SiN(CH3)2(ads) → N(CH3)2(ads) + Si(ads) on the Mo(321) surface; rev-vdW-DF2; breaking N-Si bond distance at the TS: 2.37 angstrom; abs(ν_imag) at the TS, rigid slab: 227 cm-1; net atomic Bader charges summed over the adsorbate in the transition state: -0.61 e; ZPE correction to the forward barrier: -0.05 eV
diamond cubic Si (Fd-3m), Re interstitial defect, charge 0, spin 1/2, about D2 symmetry, nucleus: Si with 4 Si at 2.35 to 2.36 Å, 4.5 Å from the atom with the most spin, mean of 4 alike, the higher in isotropic coupling's size of 2 such; HSE06 (remark: sensitive to the k-mesh); Voronoi spin population of the atom: 0.007 electrons; atomic s spin population ρs (PAW sphere): 0.003 electrons; spin-up minus spin-down p occupation in the atom's PAW sphere: 0.002 electrons
the gas-phase abstraction TaBr5 + SiH3 → TaBr4 + SiH3Br; ωB97X-D3(BJ); net atomic charge of Ta in the first product by Hirshfeld partitioning: 0.42 e; Si-Br distance (new bond, second product): 2.21 angstrom; BO_Mayer(Si–Br) of the new bond in product 2: 1.13; charge on the silicon centre in the second product by Hirshfeld partitioning: 0.31 e
attack of HCl(aq) that breaks the Si–N bond of Si(OH)3-N(SiH3)2 (a cluster representing silicon nitride), adduct-free direct pathway, 1 M etchant as a preformed complex, 3 added explicit waters; r2SCAN-D4/SMD//B3LYP-D4 (remark: this method missed its lab check; ωB97M-V's Si-N barriers are far below those from measured etch rates); maximum Gibbs energy rise from the reactants or any minimum to a later transition state at 25 °C: 64.2 kJ/mol; lg(k/s⁻¹) per bond from Eyring theory at 25 °C and c(preassociated etchant) = 1 mol/L: 1.5
amorphous mixed oxide of indium, gallium and zinc in the atomic proportions 1:1:2, Ga atom (neighbours O at 1.81, 1.83 and 1.87 Å; nearest metal Zn at 2.77 Å; 1.87 Å from the defect) with the most spin in its sphere at an O vacancy (charge +1; the missing O was bonded to 1 In, 1 Ga and 2 Zn; nearest metals Ga at 1.9 Å, Zn at 1.9 Å, In at 2.1 Å, Zn at 2.4 Å and In at 3.3 Å); HSE06 on r2SCAN geometries (remark: not checked against measurements; a learned potential made the glass; it may ionize in a larger cell; this method's Ga and In couplings were 30 to 70% too small in two measured radicals; the isotropic part lacks core polarization; this form is never the stable one in HSE06); ⁶⁹Ga Fermi-contact hyperfine constant: 1015 MHz; smallest-magnitude principal component of the ⁶⁹Ga HFC tensor: 957 MHz; principal ⁶⁹Ga hyperfine coupling constant of intermediate magnitude: 960 MHz; ⁶⁹Ga hyperfine tensor eigenvalue of greatest magnitude: 1127 MHz
amorphous InZnO_x (In/Zn = 1/3), H atom (neighbours Zn at 1.71 Å (which has 4 O), Zn at 1.76 Å (3 O); nearest O at 2.65 and 2.70 Å) at interstitial H (charge -1; as H on metal; nearest metals Zn at 1.7 Å, Zn at 1.8 Å, In at 2.7 Å, Zn at 2.7 Å and Zn at 2.9 Å); r2SCAN (remark: such values missed their lab check, which had only other elements; a learned potential made the glass; usually not the lowest form at this charge); quadrupolar coupling C_Q(²H): 0.040 MHz; electric field gradient asymmetry parameter: 0.68
wurtzite GaN co-doped with Zn (16.7% of cation sites) and Ta (8.33% of cation sites), zero pressure, one Ga36Zn8Ta4N48 SQS; r2SCAN+rVV10; CN_eff(Ga): 3.9; mean Ga bond length: 1.945 angstrom; CN_eff(Zn): 3.9; mean Zn bond length: 2.021 angstrom; CN_eff(Ta): 4.0; mean Ta bond length: 1.946 angstrom
Nb (Im-3m), S interstitial defect; PBEsol (remark: not checked against measurements); site energy of S relative to its most favourable site, E_f − E_f,min: 0.00 eV
wurtzite GaN with Zn on 8.33% of the cation sites and Zr on 8.33% of the cation sites, (0001) film at 0% biaxial strain, one quasi-random Ga40Zn4Zr4N48 cell, single domain; LDA (remark: the same calculation in r2SCAN+rVV10 missed its lab check); clamped-film piezoelectric coefficient d33,f along the film normal: 3.76 pm/V
α-Ga2O3 (R-3c), Zn on Ga's site; HSE06 (remark: a charge may not be stable; the host's gap may be too narrow; not checked against measurements); (0/+1) CTL above the VBM: 0.57 eV; (0/+1) CTL below the CBM: 4.07 eV; (-1/0) CTL above the VBM: 0.72 eV; (-1/0) CTL below the CBM: 3.91 eV; vs measured: Ga2O3 (β, C2/m): defect level above the valence band = 0.79 eV (film, for Zn, deep acceptor, Zn on Ga site, Mg-Zn co-doped, optical absorption)
Ti5Si3 (P6_3/mcm), Al replacing Si, chemical potentials bounded by the elemental phases or spontaneous vacancy formation, competing compounds not considered; RPBE on r2SCAN geometries (remark: not checked against measurements); dissolution energy of Al from bulk Al (Ti-rich): -0.71 eV; dissolution energy of Al from bulk Al (Si-rich): 1.29 eV
perovskite-type SrHfO3, film orientation (001), biaxial strain +1%, space group Pnma (No. 62), pseudocubic frame with a ≤ b, single domain, temperature 0 K, constant strain; PBEsol (remark: not checked against measurements); isotropic average of the static dielectric tensor: 32.3; static εr perpendicular to the film surface: 29.6; εs along a: 33.7; εb(0): 33.7; static dielectric constant along c: 29.6